First-principles data

- Ag5CuTi4 (space group Amm2): HISS (remark: doubtful: the cell and its end members may not have kept one structure) E_mix (ref. Ti2Cu3 and Ti2Ag3, both I4/mmm) 23.08 meV per atom